Simulation summary

r2SCAN+rVV10 predicts that the reaction O-H* + HfCp(NMe2)3 → O-Hf(C5H5)(NMe2)2* + HNMe2 (HfCp(NMe2)3 = (cyclopentadienyl)tris(dimethylamido)hafnium) at a full inhibitor layer of trimethoxy(phenyl)silane (bound by SiPh(OMe)3 + H* → SiC8H11O2* + CH4O; 2.1 per nm²) on amorphous SiO2 with 4.1 OH per nm² (1.45 nm² cell) (remark: not checked against measurements; an unconfirmed saddle; one patch of a glass that a learned potential made; the slab has a lower form) has an energy of the transition state with respect to the separated reactants of 0.08 eV, an activation barrier from the adsorbed state of 0.85 eV and a change in transition-state energy on inhibition, inhibited minus uninhibited, most favourable site on each surface of 1.67 eV.